Calculated properties

Task: estimate the PET-OMat-S (machine-learned potential) result for 4H-silicon carbide (-2.4% uniaxial strain parallel to [0001]).
Answer: lowest Γ-point phonon frequency excluding acoustic modes (imaginary reported as negative) 192.3 cm⁻¹

Q: What does Tersoff (force field) give for trigonal ordered Si0.5Ge0.5 (P3m1) (ε_biax = +2% in the (10-10) plane)?
A: The lowest Γ-point phonon frequency excluding acoustic modes (imaginary reported as negative) is 103.4 cm⁻¹.

Task: estimate the AM05 result for Pb2SeTe (R-3m) (at 2 GPa).
Answer: lowest Γ-point phonon frequency excluding acoustic modes (imaginary reported as negative) 61.03 cm⁻¹

Q: What does PET-OMAD-S+D3(BJ) (machine-learned potential) give for a two-dimensional crystal of Sb3GaSe4Te2?
A: The lowest Γ-point phonon frequency excluding acoustic modes (imaginary reported as negative) is 27.65 cm⁻¹.

Q: What does Tersoff (force field) give for GeSi3 (R3m) (+1.5% biaxial strain in the (0001) plane)?
A: The lowest Γ-point phonon frequency excluding acoustic modes (imaginary reported as negative) is 140.6 cm⁻¹.

Q: What does GGA-PBEsol give for monoclinic ZrNbNO3 (P21)?
A: The lowest Γ-point phonon frequency excluding acoustic modes (imaginary reported as negative) is 132.8 cm⁻¹, the average high-frequency dielectric constant is 7.389 and the polarization-averaged long-wavelength refractive index is 2.718.

Task: estimate the PET-OMat-S (machine-learned potential) result for rhombohedral ordered AlP0.2Sb0.8 (R3m).
Answer: lowest Γ-point phonon frequency excluding acoustic modes (imaginary reported as negative) 38.39 cm⁻¹

Q: What does GGA-PBEsol give for rhombohedral ordered Mg0.4Zn0.6S0.8Se0.2 (R3m) (in the Cd2Zn3S4Se lattice)?
A: The lowest Γ-point phonon frequency excluding acoustic modes (imaginary reported as negative) is 38.97 cm⁻¹, the average high-frequency dielectric constant is 5.508 and the polarization-averaged long-wavelength refractive index is 2.347.

Task: estimate the r²SCAN result for rhombohedral ordered MgSn0.5Si0.5O3 (R3).
Answer: lowest Γ-point phonon frequency excluding acoustic modes (imaginary reported as negative) 203.5 cm⁻¹

Task: estimate the r²SCAN result for a two-dimensional crystal of gallium selenide.
Answer: lowest Γ-point phonon frequency excluding acoustic modes (imaginary reported as negative) 58.87 cm⁻¹

Task: estimate the GGA-PBEsol result for rhombohedral RbLaS2 (R-3m) (ε_biax = -2.4% in the (10-10) plane).
Answer: lowest Γ-point phonon frequency excluding acoustic modes (imaginary reported as negative) 75.47 cm⁻¹, average high-frequency dielectric constant 4.924 and polarization-averaged long-wavelength refractive index 2.219

Q: What does GGA-PBE give for LuNaSSe (I41md) (+1.5% uniaxial strain along [110])?
A: The lowest Γ-point phonon frequency excluding acoustic modes (imaginary reported as negative) is 49.12 cm⁻¹, the average high-frequency dielectric constant is 6.081 and the polarization-averaged long-wavelength refractive index is 2.466.